{"formula": "HfPtAl", "sg": "P-62c", "case": "Pd substitutional on Pt (Pd_{Pt}) (9-fold site), 1 in 12", "xc": "HSEsol", "mean density of states in a window of roughly ±0.4 eV centred on EF [states/eV per atom]": 0.284}
{"formula": "CsPO2H2", "sg": "Pnma", "case": "Sb substituting for P, 1 in 8", "xc": "r2SCAN+rVV10", "substitution energy [eV]": 4.2}
{"formula": "Pb2SnS3", "sg": "Immm", "case": "(001)-oriented surface, 12.4 Å film", "xc": "HSE12s", "calculated direct gap Eg,dir [eV]": 1.362}
{"formula": "LaGa2Ge2", "sg": "P-3m1", "case": "(11-20)-oriented surface, 4.4 Å film", "xc": "PBEsol", "surface formation energy [J/m^2]": 0.8}
{"formula": "Pd2Pt", "sg": "P-1", "xc": "r2SCAN", "calculated band-gap energy [eV]": 0.0}
{"formula": "NaBaGaF6", "sg": "P312", "case": "neutral H in an interstitial position (H_{i}), 27-atom cell, from the pure elements", "xc": "r2SCAN", "defect formation enthalpy ΔHf [eV]": 2.3}
{"formula": "CrIrAl2", "sg": "Fm-3m", "case": "neutral Al vacancy, 32-atom cell", "xc": "HISS", "mean density of states in a window of roughly ±0.4 eV centred on EF [states/eV per atom]": 0.151, "spin polarization ratio near the Fermi energy [%]": 14.36, "net μ_spin per cell [μB]": 25.96, "largest local spin magnetic moment μ_spin [μB]": 3.566}
{"formula": "Ti4MnSe8", "sg": "F-43m", "xc": "PBEsol", "unit-cell edge length a [Å]": 10.37, "D_calc [g/cc]": 5.238, "mean nearest-neighbour (NN) spacing [Å]": 2.466, "minimum interatomic distance [Å]": 2.398}
{"formula": "CaCu2P2", "sg": "I4/mmm", "case": "Cl substitutional on P (Cl_{P}), 1 in 18", "xc": "BEEF-vdW", "mean density of states in a window of roughly ±0.4 eV centred on EF [states/eV per atom]": 0.278}
{"formula": "La2GaAl7", "sg": "P-4m2", "case": "neutral vacant Al site (Va_{Al}) (site 2 of 5), 30-atom cell, from the pure elements", "xc": "MS1", "remark": "doubtful: it includes the strain energy of another functional's geometry", "defect formation enthalpy ΔHf [eV]": 0.6}
{"formula": "PbHgZn2Te4", "sg": "Pmm2", "case": "neutral vacant Zn site (Va_{Zn}), 32-atom cell", "xc": "r2SCAN", "mean radial shift ⟨Δr⟩ of the defect's first neighbours (negative if inward) [Å]": -0.027, "maximum atomic displacement in the host lattice [Å]": 0.291}
{"formula": "MgIn4Ga4", "sg": "I4/mmm", "case": "(001)-oriented surface, 4.7 Å film", "xc": "PBEsol", "remark": "doubtful", "mean density of states in a window of roughly ±0.2 eV centred on EF [states/eV per atom]": 0.319}
{"formula": "CsCaMnCl6", "sg": "C2", "case": "(100) surface, 13.8 Å film", "xc": "LDA", "remark": "doubtful: it includes the strain energy of another functional's geometry", "surface formation energy [J/m^2]": 0.2}
{"formula": "Ca2NiAgC", "sg": "P4/mmm", "xc": "LDA", "remark": "doubtful: it includes the strain energy of another functional's geometry", "E_f [eV/atom]": -0.2}
{"formula": "Cu3VSe4 (copper vanadium selenide)", "sg": "P-43m", "xc": "HSE06", "calculated band-gap energy [eV]": 1.8}
{"formula": "Ti2TaAlC2", "sg": "P-3m1", "xc": "PET-OMat-S (machine-learned potential)", "E_f [eV/atom]": -0.8}